Calculated properties

formula, case, theory, remark, result
surface obtained by adding 4.6 N atoms per nm² to bare Cu(111), "recoil ejection of CuN from the surface, recoil of 8.228 eV along the outward normal given to the entire CuN group with the ligands it shares with neighbours, 8 Cu–Cu, 1 Cu–N and 3 N–Cu bonds to the surface, Cu 0.27 Å beneath the top atom, cell area 0.66 nm², 0 K, one trajectory, leaving fragment counted as the kicked atoms and ligands that stayed on, excluding any that detached", r2SCAN molecular dynamics, -, rise of the departing fragment (at 148.95 fs) 3.51 Å; rise of the departing fragment (at 174.22 fs) 4.52 Å; rise of the departing fragment (at 177.02 fs) 4.56 Å
"monoclinic ZrO2 (-111) slab, initially bare and then modified by exchanging O for 2 Br (5.3 per nm²)", "recoil ejection of ZrBr2 from the surface, ZrBr2 launched outward along the surface normal with 12.04 eV, all its atoms at one velocity, 2 Zr-O and 2 Zr-Br surface bonds, Zr 1.93 Å below the highest atom, 1.33 nm² cell at 0 K, single run, the outgoing fragment being the kicked atoms with any ligands still hanging on, minus any that broke away", r2SCAN molecular dynamics, "may be off, as the trajectory didn't conserve energy well", rise of the departing fragment (at 167.42 fs) 3.53 Å; rise of the departing fragment (at 202.58 fs) 4.01 Å; rise of the departing fragment (at 245.78 fs) 4.53 Å; rise of the departing fragment (at 292.1 fs) 5.02 Å
"(10-10) surface of wurtzite ZnO, originally clean, then Cl-substituted (O replaced by 2 Cl, 0.7 per nm²)", "recoil ejection of ZnCl from the surface, collective outward surface-normal recoil of 7.225 eV on ZnCl with its co-shared ligands, 2 Zn-O, 1 Zn-Cl and 1 Cl-Zn substrate bonds, Zn 1.71 Å below the highest atom, 1.34 nm² cell, 0 K, one trajectory, ejecta = kicked atoms and ligands that came along, less those that separated", r2SCAN molecular dynamics, "may be off, as the trajectory didn't conserve energy well", rise of the departing fragment (at 15.16 fs) 0.55 Å; rise of the departing fragment (at 31.61 fs) 1.07 Å; rise of the departing fragment (at 49.61 fs) 1.56 Å; rise of the departing fragment (at 70.61 fs) 2.01 Å; rise of the departing fragment (at 103.6 fs) 2.52 Å; rise of the departing fragment (at 157.6 fs) 3.01 Å
"fluorinated anatase TiO2(001), with 4.7 terminal F per nm²", "recoil ejection of Ti from the surface, kick along the outward normal to the Ti atom, which has 5 Ti-O bonds to the surface and lies 1.67 Å below the highest atom, 1.28 nm² cell at 0 K, one trajectory after a recoil of 15.93 eV, the departing fragment being the kicked atoms with any ligands that hung on them, less any that have broken away", r2SCAN molecular dynamics, -, rise of the departing fragment (at 6.91 fs) 0.54 Å; rise of the departing fragment (at 14.71 fs) 1.07 Å; rise of the departing fragment (at 22.19 fs) 1.51 Å; rise of the departing fragment (at 33.7 fs) 2.04 Å; rise of the departing fragment (at 48.89 fs) 2.51 Å; rise of the departing fragment (at 65.46 fs) 3.04 Å
"rearranged form of bare monoclinic HfO2(001), then modified (O replaced by 2 F: 11.4 per nm²)", "recoil ejection of HfF from the surface, kick along the outward normal to the group HfF as a whole with ligands that it shared with its neighbours, which has 2 Hf-O, 4 Hf-F and 1 F-Hf bonds to the surface and whose Hf lies 1.22 Å below the highest atom, 1.06 nm² cell at 0 K, one trajectory after a recoil of 20.23 eV, the departing fragment being the kicked atoms with any ligands that hung on them, less any that have broken away", r2SCAN molecular dynamics, "may be off, as the trajectory didn't conserve energy well", rise of the departing fragment (at 131.63 fs) 3.55 Å; rise of the departing fragment (at 159.53 fs) 4.03 Å; rise of the departing fragment (at 192.32 fs) 4.51 Å; rise of the departing fragment (at 231.48 fs) 5.01 Å; rise of the departing fragment (at 271.25 fs) 5.51 Å; rise of the departing fragment (at 310.25 fs) 6.00 Å
"initially bare Al(111), then modified (added H: 1.2 per nm²)", "recoil ejection of AlH from the surface, kick along the outward normal to the group AlH as a whole, which has 9 Al-Al and 2 H-Al bonds to the surface and whose Al lies 0.86 Å below the highest atom, 0.83 nm² cell at 0 K, one trajectory after a recoil of 4.734 eV, the departing fragment being the kicked atoms with any ligands that hung on them, less any that have broken away", r2SCAN molecular dynamics, -, rise of the departing fragment (at 80.79 fs) 3.52 Å; rise of the departing fragment (at 99.16 fs) 4.09 Å; rise of the departing fragment (at 122.45 fs) 4.59 Å
"Si0.5Ge0.5(100) with OH on each dimer's Si and H on its Ge, alternating sides along the row", "recoil ejection of GeH from the surface, GeH given 8.597 eV along the outward surface normal as one unit, bound by 3 Ge-Si bonds, Ge 2.14 Å beneath the top atom, 1.22 nm² cell, T = 0 K, one MD run, leaving fragment counted as the kicked atoms and any ligands that stayed on them, without those that detached", r2SCAN molecular dynamics, -, rise of the departing fragment (at 149.59 fs) 3.51 Å; rise of the departing fragment (at 193.55 fs) 4.00 Å